Computed values

Crystal  Space group  Case  Functional  Remark  Result
bare Mo(110) slab  -  Pt atom (bonded to 3 C, and to 3 Mo of the surface) of intact adsorbed Pt(MeCp)Me3, surface coverage 0.89 nm⁻²  PBEsol ΔSCF on r2SCAN+rVV10 geometries  its lab check passed, but had no case like this; partly dissociated, with a bond stretched by over 18%; its calibration, in a metal, may not carry over; less sure for a transition metal in a compound  binding energy of the Pt 4f7/2 photoemission line (zero at the Fermi level, calibrated using one measured line) 72.27 eV
subsurface H migration toward the (111) surface of Pt  -  14.8 H/nm² adlayer (7 per cell), initial state: weakest-bound atom at its most stable site up to 2.15 Å deep, final state: at its most stable surface site, others adsorbed throughout  r2SCAN+rVV10 on rescaled rev-vdW-DF2 geometries  not checked against measurements  zero-point-exclusive overall barrier height 0.27 eV
reaction Ir(Cp)* → Ir* + (Cp)* on Ir(111)  -  -  harmonic transition-state theory on r2SCAN+rVV10//rev-vdW-DF2  the same calculation in rev-vdW-DF2 missed its lab check on barriers; DFT didn't follow the whole path  log10 of the forward rate constant in s⁻¹ at 200 °C -1.2; log10 of the forward rate constant in s⁻¹ at 300 °C 0.9; log10 of the forward rate constant in s⁻¹ at 400 °C 2.3; 300 °C reverse rate constant per site at unit coverages, log10(k/s⁻¹) 7.5
amorphous oxide with a metal composition of In:Ga:Zn = 1:1:4  -  O atom (bonded to 2 Ga and 1 Zn at 1.85 to 1.94 Å), defect-free, melt-quenched sample 3  DFT (r2SCAN)  such values missed their lab check; a learned potential made the glass  NQCC C_Q for ¹⁷O 5.49 MHz; asymmetry ηQ of the quadrupole coupling tensor 0.33
the gas-phase reaction CoCl2 + SiH4 → CoHCl + SiH3Cl  -  -  r2SCAN-D4//PBE0-D3(BJ)  not checked against measurements; the saddle lies below the separated products; oxidative addition wasn't searched  HTS − ΣH(separated reactants) at 298 K, one step 62.0 kJ/mol
SiHN(CH3)2 on Si-terminated Mo3Si(110)  -  -  rev-vdW-DF2  this method missed its lab check; some starts fell apart, so it may be short-lived  formation energy (gas-phase reference states: CH4, NH3, SiH4, H2) 0.13 eV
interstitial C at the Si-terminated CoSi2(111)/Ta-terminated WC-type TaN(0001) coincidence interface  -  one impurity atom per 0.86 nm², near-coincidence match of 7:12 surface cells, in-plane rotation 10.9°, misfit accommodated by straining TaN -2.2% and -2.2%  DFT (PBEsol)  the same calculation in r2SCAN missed its lab check; an idealized interface, with no sites tried inside the TaN; the conductor would break within itself first  Rice-Wang change in cleavage work per impurity atom (negative when embrittling), impurity left on the TaN side of the cleaved interface -0.64 eV
Ti-Al compound TiAl  P4/mmm  Ti lattice sites left vacant at random, concentration 6% on the titanium sublattice, 2.9 per 100 sites overall  DFT (PBEsol)  -  minimum Ti–Ti nearest-neighbor distance 2.74 Å; shortest Ti–Al distance 2.73 Å; minimum Al–Al nearest-neighbor distance 2.73 Å
cubic GaSb  -  P substitutional on Sb (P_{Sb}), neutral defects, 1 × 10²⁰ cm⁻³, 300 K, RTA  r2SCAN + T-matrix and Boltzmann transport  this method missed its lab check  phonon frequency at 50% cumulative lattice thermal conductivity 1.1 THz; Λph at 50% cumulative κph 580 nm
Mn_3 on graphene  -  putative global minimum, unreacted with the surface  rev-vdW-DF2  the same calculation in r2SCAN+rVV10 missed its lab check; a cluster changed between flat and heaped in this method; its magnetic state differs between methods; the flat form isn't level  cluster binding energy per atom vs. separated adatoms on the surface (positive = bound) 1.05 eV; dissociation energy for loss of one atom as an isolated adatom 1.86 eV; E_bind per atom, free-atom reference (positive = stable) 1.24 eV
amorphous HfO2 surface bearing 6.7 OH groups per nm²  -  tetrakis(tert-butoxo)hafnium adsorbed on a full inhibitor layer of acetic acid (bound by AcOH + OH* → C2H3O2* + H2O; 6.7 per nm²), less one molecule per cell,, in-plane cell area 1.19 nm²  r2SCAN+rVV10  not checked against measurements; crowded by its periodic images; includes a rearrangement of the surface; one patch of a glass that a learned potential made  E_ads of the molecule (negative = bound) -1.21 eV
scission of the Si-N bond of SiF3-NHSiH3 (a Si3N4 model cluster) by HF2⁻ in aqueous solution  -  no further explicit waters, etchant at 1 mol/L, associative path  ωB97M-V/SMD//B3LYP-D4  this method missed its lab check; with so few waters the separated reactants lie too high, so the etchant seems too reactive  relative Gibbs energy of the pre-reactive complex (25 °C, separated reactants as zero) 10.6 kJ/mol; first transition-state free energy referenced to the reactants at infinite separation (silicon–fluorine bond formation, 25 °C) 14.9 kJ/mol; G_rel of the 1st intermediate (adduct, T = 25 °C, referenced to separated reactants) -35.6 kJ/mol; relative Gibbs energy of TS2 (Si-F formation and H transfer, 25 °C, separated reactants = 0) 3.7 kJ/mol; free energy of intermediate 2 (an adduct) with respect to the isolated reactants at 25 °C -104.6 kJ/mol; ΔG of the product complex vs. separated reactants (25 °C) -79.4 kJ/mol
anation of [Fe(H2O)6]³⁺ by C3H3N2⁻ in aqueous medium to yield [Fe(C3H4N2)(OH)(H2O)4]²⁺ and H2O  -  ligand, in any protonation state: imidazole  ωB97M-V/SMD//B3LYP-D4 with 12 explicit outer waters  this method missed its lab check; the method's mean absolute error on like measurements is 1.8 log units; a structure keeps a stray imaginary mode  log₁₀ K_bind (25 °C) 17.7; standard Gibbs free energy change for the reaction at 25 °C -101.2 kJ/mol
(010) surface of YF3  -  reaction Y(hfac)2* + F* → Y vacancy + YF(hfac)2(g) at a top Y atom (originally bonded to 8 F), 1.66 nm² slab cell  HSE06-D3(BJ)//r2SCAN+rVV10  not checked against measurements; a state may be metastable  etch product desorption energy 4.81 eV
SiO2 on Si0.75Ge0.25(110) pseudomorphic to Si  -  Si atom (bonded to 2 Si at 2.34 to 2.35 Å and 2 Ge at 2.38 to 2.39 Å; 6.7 Å into the Si0.75Ge0.25 from the interface) in a stack  hybrid DFT (HSE06)  one small model of the interface  silicon partial atomic charge (IAO scheme, ground state) 0.05 e
dissociative ionization of gaseous WCl5(SH) by electron impact to give WCl5 + SH⁺ + 2 e⁻  -  -  B2GP-PLYP-D3(BJ)//ωB97X-D3(BJ)  not checked against measurements  0 K thermochemical threshold energy 11.95 eV